formula  symmetry  system  method  remark  result
ScSb3Se4Te2  P1  neutral Sb vacancy (site 3 of 3), 30-atom cell  DD-r2SCANH  -  calculated largest energy gap near the Fermi level 0.982 eV; total spin magnetic moment of the cell 1 Bohr magnetons; highest spin magnetic moment among all atomic sites 0.232 Bohr magnetons
Mn3FeSe4F4  P3m1  -  HSE06 hybrid DFT  -  net magnetization 1.42 μ_B/atom
ZrNi2Si2  I4/mmm  -  AM05  -  density of electronic states g(E) within roughly 0.4 eV on either side of the Fermi level 0.608 states/eV per atom
MgLaSn  P4/nmm  (100) surface plane, film 18.4 angstroms in thickness  DFT (PBEsol)  -  E_vac − EF 3.45 eV
Cd5SSe2Te2  Cm  -  HSE06 hybrid DFT  -  enthalpy of formation -0.69 eV per atom
Mg12PdIn3  P4/mmm  -  DFT (PBEsol)  -  enthalpy of formation -0.15 eV per atom
SrPb2SnO  P4/mmm  -  DFT-LDA  doubtful: the cell and its end members may not have kept one structure  energy relative to the composition-weighted average of Sr3SnO and Pb3SnO in their Pm-3m forms -98.82 meV per atom
Ba2AlTe4  P21/m  neutral Al vacancy, 28-atom supercell  HSE06 hybrid DFT  doubtful  density of electronic states g(E) within roughly 0.4 eV on either side of the Fermi level 0.524 states/eV per atom
Y6ZnGeN8  P-42m  neutral Zn on the Y site (site 3 of 3), 32 atoms per supercell, pure elements as reference  PET-OMat-S (machine-learned potential)  -  ΔEf 4.52 eV
AgInSeTe  Cc  (010) surface plane, film 8.8 angstroms in thickness  DFT (PBEsol)  -  surface energy 0.31 J/m2
half-Heusler ZrRuSb  -  -  PET-OMat-S (machine-learned potential)  -  enthalpy of formation -0.55 eV per atom
AgAuAl2O4  P-6m2  neutral Ag on the Al site, 32 atoms per supercell, pure elements as reference  DFT (PBEsol)  -  ΔEf 8.70 eV
TiMnCoGe  F-43m  neutral Ge on the Co site, 32 atoms per supercell, pure elements as reference  MACE-MPA-0 (machine-learned potential)  -  ΔEf 2.55 eV
TaIrZn2  F-43m  Ni replacing Zn (next to 4 Ir and 4 Zn), 1 in every 16 substituted  DFT-LDA  doubtful: it includes the strain energy of another functional's geometry  substitution energy 0.81 eV
Co4InSn4Pb3  Amm2  -  optB88-vdW  doubtful: it includes the strain energy of another functional's geometry  energy relative to the composition-weighted average of CoInSn and CoSnPb in their P4/mbm forms 0.158 meV per atom
La4GePTe2  P2/m  neutral Te on the P site, 32 atoms per supercell, pure elements as reference  r2SCAN+SOC  doubtful: it includes the strain energy of another functional's geometry  ΔEf 0.05 eV
Zn4P6N12O  I-43m  Sb substituting for P, 1 in 12  r2SCAN meta-GGA  -  calculated largest energy gap near the Fermi level 3.191 eV; calculated occupied-unoccupied gap 3.191 eV
HfAsP  P4/nmm  (100) surface plane, film 14.3 angstroms in thickness  r2SCAN+SOC  -  E_vac − EF 4.42 eV
Cd5STe4  Cm  (010) surface plane, film 4.5 angstroms in thickness  DFT (PBEsol)  -  electron affinity (EA) 3.46 eV
Ba3LaO4  C2/m  (010) surface plane, film 5.7 angstroms in thickness  HSE06 hybrid DFT  -  density of electronic states g(E) within roughly 0.2 eV on either side of the Fermi level 0.234 states/eV per atom
Y2Pd6B  Fm-3m  Zn replacing Pd, 1 in every 24 substituted  r2SCAN meta-GGA  -  cell parameter a 8.360 Å; average distance from the impurity site to its closest neighbour 2.211 Å; volume change per atom 0.256 %
CaMnF6  C2/m  (100) surface plane, film 11.7 angstroms in thickness  r2SCAN meta-GGA  -  electron affinity (EA) 5.98 eV
ZnSnCSe  I212121  -  TPSS  -  density of electronic states g(E) within roughly 0.4 eV on either side of the Fermi level 0.057 states/eV per atom
ZrTiAg  -  (100)-oriented film, approximately 9 Å thick, with Li on the outermost Ag sites  r2SCAN meta-GGA  -  density of electronic states g(E) within roughly 0.2 eV on either side of the Fermi level 0.829 states/eV per atom; spin polarisation of the electronic states near the Fermi level 25.67 %; highest spin magnetic moment among all atomic sites 1.459 Bohr magnetons